Computed values

| Crystal | Symmetry | Method | Result |
|---|---|---|---|
| HgNO3I | Pnma | HSE06+D3 | a 7.527 Å; b 5.416 Å; c 12.37 Å; calculated density 5.130 g/cc; average nearest-neighbour interatomic distance 1.713 Å; average layer spacing d$_{avg}$ 6.185 Å |
| TiTaNi2Al3Si | Pmm2 | MACE-MPA-0 (machine-learned potential) | Debye temperature Θ$_D$ from the average sound velocity 408.8 K |
| tetragonal Y$_6$PdPtAg$_4$ | No. 139 | GGA-PBEsol | cell volume per atom 22.1 A^3/atom |
| YInSnBr6 | P312 | PET-OMAD-S (machine-learned potential) | formation energy per atom -1.36 eV/atom |